{"compound": "bare Ru(0001)", "system": "reaction [C6H17N2Si]* + RuCpEt(CO)2 → [C6H17N2Si]Ru(C5H5)Et(CO)* + CO (RuCpEt(CO)2 = dicarbonyl(cyclopentadienyl)(ethyl)ruthenium) at a full inhibitor layer of bis(dimethylamino)dimethylsilane (bound by SiMe2(NMe2)2 → SiC6H17N2* + ½ H2; 1.9 per nm²), 1.57 nm² cell, gas at 10 Pa", "method": "transition-state theory on optB88-vdW//r2SCAN+rVV10", "remark": "not checked against measurements; an unconfirmed saddle; with estimated vibrations", "log10(k/s⁻¹) from the adsorbed state at 250 °C": -10.4}
{"compound": "NiCl2(10-14)", "system": "ligand transfer Cl* + Si(CH3)3(NMe2) → NMe2* + SiCl(CH3)3, which hands NMe2 to a top Ni atom (originally bonded to 5 Cl), 1.44 nm² cell", "method": "r2SCAN+rVV10", "remark": "its electronic state is in doubt", "r(N-Ni) at the TS, bond formed [Å]": 1.97, "r(Si-Cl) at the TS, bond formed [Å]": 2.29, "silicon-nitrogen distance in the transition-state geometry, for the bond that breaks [Å]": 2.71, "chlorine-nickel distance in the transition-state geometry, for the bond that breaks [Å]": 2.48, "ω_imag at the TS, lower bound on its absolute value [cm^-1]": 114}
{"compound": "gaseous LaH2(OH)", "system": "name: dihydrido(hydroxo)lanthanum", "method": "ωB97M-V//ωB97X-D3(BJ)", "contribution of hydrogen 1s atomic orbitals to the molecular orbital that loses an electron on vertical ionization [%]": 69, "contribution of lanthanum 5d atomic orbitals to the molecular orbital that loses an electron on vertical ionization [%]": 21, "fraction of the vertically ionized orbital outside the occupied free-atom shells [%]": 5, "RMS radius of the orbital vacated by vertical ionization [Å]": 2.0}
{"compound": "the reaction CH3CH2CH* → CH3CH2C* + H* on Ni/Si-terminated NiSi(010) (axes b < a < c)", "method": "harmonic transition-state theory on optB88-vdW//rev-vdW-DF2", "remark": "the same calculation in rev-vdW-DF2 missed its lab check on barriers", "log10 of the forward rate constant in s⁻¹ at 200 °C": 4.6, "log10 of the forward rate constant in s⁻¹ at 300 °C": 6.1, "log10 of the forward rate constant in s⁻¹ at 400 °C": 7.1, "log10 of the reverse rate coefficient in s⁻¹ per surface site at 300 °C, for unit coverages of the reacting species": 7.3}
{"compound": "the reaction CH2CHCH2* + O* → CH2CCH2* + OH* on Ir(111)", "method": "RPBE//rev-vdW-DF2", "barrier height from the separately adsorbed reactants [eV]": 1.49}
{"compound": "free-standing (100) slab of polar orthorhombic (Pca21) Hf0.5Zr0.5O2 with 6 cation layers", "system": "P along c, Hf and Zr ordered on alternate planes, F substituted for 1 O per 26 Å² on each face, 2 F per O removed", "method": "HSE06 on r2SCAN+rVV10 geometries", "remark": "not checked against measurements", "surface energy (mean of both faces, relative to the crystal and free HF and H2O at 0 K) [J/m^2]": -0.07, "energy with respect to the bulk monoclinic (P21/c) phase and isolated HF and H2O molecules at 0 K [meV per cation]": 47.2, "bulk energy of the parent phase with respect to monoclinic P21/c bulk [meV per cation]": 66.5, "reaction energy ΔEr of the pristine film with HF, releasing H2O, per O replaced by 2 F (negative if favourable) [eV]": -2.422, "vacuum level difference between the polar faces (positive minus negative) [eV]": -0.20, "Δ(E_vac − E_VBM) relative to the bare film (bulk VBM, mean of the two faces) [eV]": 0.38}
{"compound": "gas-phase dissociation Zr(NMe2)(OH)3⁺ → Zr(OH)3 + NMe2⁺", "method": "ωB97M-V//ωB97X-D3(BJ)", "remark": "not checked against measurements; a ground state's spin is unsure; the ion is taken intact, though it has a lower isomer", "dissociation energy (T = 0 K) [eV]": 5.14}
{"compound": "CoSi2", "space_group": "Fm-3m", "system": "free-standing 0.92 nm thick (111) film, 9 atomic layers, both faces Si-terminated and cut 0.77 Å above the next Co layer, 300 K, current along [10-1]", "method": "RPBE on rescaled r2SCAN geometries", "remark": "not checked against measurements", "conductance per unit width in the ballistic limit (Fermi energy shifted by -0.2 eV) [G₀/nm]": 12.3, "conductance per unit width in the ballistic limit (Fermi energy shifted by -0.1 eV) [G₀/nm]": 12.5, "conductance per unit width in the ballistic limit (Fermi energy shifted by +0.1 eV) [G₀/nm]": 9.72, "conductance per unit width in the ballistic limit (Fermi energy shifted by +0.2 eV) [G₀/nm]": 7.63}
{"compound": "elementary step SiBr3CH3* + * → SiBr3* + CH3* on tetragonal WSi2(112) with Si termination", "method": "harmonic transition-state theory on RPBE//rev-vdW-DF2", "remark": "the reactant is unbound in this method, so this means little", "log10 of the forward rate constant in s⁻¹ at 200 °C": -3.3, "log10 of the forward rate constant in s⁻¹ at 300 °C": -0.4, "log10 of the forward rate constant in s⁻¹ at 400 °C": 1.7}
{"compound": "surface reaction Al(CH3)2BrCl* → Al(CH3)2Cl* + Br* on the Al-terminated γ-TiAl(110) surface", "method": "harmonic transition-state theory on RPBE//rev-vdW-DF2", "log10 of the forward rate constant in s⁻¹ at 200 °C": 6.0, "log10 of the forward rate constant in s⁻¹ at 300 °C": 7.2, "log10 of the forward rate constant in s⁻¹ at 400 °C": 8.0, "log10 of the reverse rate coefficient in s⁻¹ per surface site at 300 °C, for unit coverages of the reacting species": 8.6}
{"compound": "bare Mo(110) surface", "system": "O atom (bonded to C and Si, and to Mo of the surface) of intact adsorbed SiMe3(OMe), adsorption density 0.89 nm⁻²", "method": "r2SCAN+rVV10", "length of the O–C bond [Å]": 1.44, "length of the O–Si bond [Å]": 1.71, "bond length between adsorbate O and surface Mo [Å]": 2.32, "Δz above the uppermost heavy atom of the adsorbate-free surface [Å]": 2.4}
{"compound": "3-atom Rh cluster on a single sheet of h-BN", "system": "most stable structure located, not reacted with the substrate", "method": "rev-vdW-DF2", "remark": "the same calculation in r2SCAN+rVV10 missed its lab check", "−E_form per atom of the adsorbed cluster, relative to isolated adatoms (positive = stable) [eV]": 1.39, "E_detach (one atom to an isolated adatom) [eV]": 2.33, "ΔE per atom relative to bulk metal [eV]": 3.36, "energy released per atom on forming the adsorbed cluster from free gas-phase atoms (positive if exothermic) [eV]": 2.75}
{"compound": "a-InGaZnO4 (cooling rate 3 K/ps)", "system": "Ga atom (bonded to 5 O; 2.37 Å from the defect) at an O vacancy holding two H (charge +2; as one H on metal and a hydroxyl; the missing O was bonded to 3 In and 1 Zn; nearest metals In at 2.1 Å, In at 2.1 Å, In at 2.6 Å, Zn at 2.7 Å and Ga at 3.2 Å)", "method": "HSE06 on r2SCAN geometries", "remark": "such values missed their lab check; a learned potential made the glass", "quadrupole interaction constant C_Q of the ⁷¹Ga nucleus [MHz]": -10.0}
{"compound": "wurtzite AlN with Mg on 18.8% of the cation sites and compensating vacancies on 6.25% of the N sites", "system": "stress-free, one quasi-random Al39Mg9N45 cell", "method": "r2SCAN", "remark": "the same calculation in HSE06 missed its lab check", "calculated electronic band gap (counting any defect levels) [eV]": 1.40}
{"compound": "the aqueous cleavage of the Si-O bond of Si(OH)3-OZr(OH)3 (a cluster model of a silicate of Zr) by H3PO4", "system": "3 further explicit waters, etchant at 1 mol/L, associative path", "method": "ωB97M-V/C-PCM//B3LYP-D4", "remark": "this method missed its lab check; includes the metal's uptake of water; the metal may hold too few waters; forms with a further bridge, which can be much lower, were left out", "ΔG(separated reactants → reactant complex) at 25 °C [kJ/mol]": -79.2, "ΔG_TS1 relative to the sum of the isolated reactants (Si–O bond making, T = 25 °C) [kJ/mol]": -21.9, "G(adduct intermediate) − G(separated reactants) at 25 °C [kJ/mol]": -24.9, "ΔG‡(TS2) with respect to the separated reactants for Si–O bond scission at 25 °C [kJ/mol]": -9.9, "Gibbs free energy of the product complex relative to the separated reactants at 25 °C [kJ/mol]": -34.0}
{"compound": "carbon (C)", "space_group": "No. 227", "system": "substitutional nitrogen atom (NC), charge state q = 0, spin S = 1/2, defect density 1×10²⁰ cm⁻³, relaxation time approximation at 300 K", "method": "HSE06 (partly with r2SCAN force constants) + T-matrix and Boltzmann transport", "remark": "the same calculation in r2SCAN missed its lab check; leaves out scattering by the defect's spin or reorientation; from a small supercell, whose images affect the defect strongly", "upper cutoff frequency for 50% of the cumulative phonon thermal conductivity [THz]": 7.5, "mean free path below which phonons carry 50% of the heat [nm]": 1200}